niobium nickel silicide (NbNiSi) [P6<sub>3</sub>mc, hexagonal] was studied in PBEsol, where its density of states within about 0.2 eV of the Fermi level equals 0.617 states/eV per atom, its shear modulus (Hill average) equals 94.84 GPa, its Young's modulus (Hill average) equals 245.9 GPa, its elastic constant C11 equals 336.2 GPa, its elastic constant C12 equals 137.0 GPa and its elastic constant C13 equals 149.3 GPa.
Ti2SSe3 [Pm] (+1.5% uniaxial strain along [100]) was studied in BEEF-vdW, where its density of states within about 0.2 eV of the Fermi level equals 0.249 states/eV per atom, its energy relative to the unstrained cell equals 0.002 meV/atom and its uniaxial stress, positive in tension equals 0.168 GPa.
Within PBEsol, intermetallic TiAg<sub>2</sub>Au [I4/mmm, tetragonal] is found to have a density of states within about 0.2 eV of the Fermi level of 0.827 states/eV per atom, a mean Fermi velocity of 2.668 10⁵ m/s, a spin polarisation near the Fermi level of 4.99 %, a shear modulus (Hill average) of 47.03 GPa, a Young's modulus (Hill average) of 127.3 GPa and an elastic constant C11 of 182.7 GPa.
Ge<sub>5</sub>Sn<sub>3</sub> [R3m, rhombohedral] was studied in optB88-vdW, where its density of states within about 0.2 eV of the Fermi level equals 0.101 states/eV per atom.
1T-palladium ditelluride (uniaxially strained by +1% along [11-20]) was studied in r2SCAN, where its density of states within about 0.2 eV of the Fermi level equals 0.461 states/eV per atom, its mean Fermi velocity equals 6.488 10⁵ m/s, its energy relative to the unstrained cell equals 0.663 meV/atom and its uniaxial stress, positive in tension equals 0.845 GPa.
Within r2SCAN+D4, Al5P3Bi2 [R3m] is found to have a density of states within about 0.2 eV of the Fermi level of 0.071 states/eV per atom.
yttrium silicide (Y<sub>3</sub>Si<sub>2</sub>) [P4/mbm, tetragonal] was studied in HSE06, where its density of states within about 0.2 eV of the Fermi level equals 0.705 states/eV per atom.
Within r2SCAN+D3(BJ), HfTaNbC3 [Imm2] (-1.5% uniaxial strain along [100], other dimensions held) is found to have a density of states within about 0.2 eV of the Fermi level of 0.281 states/eV per atom.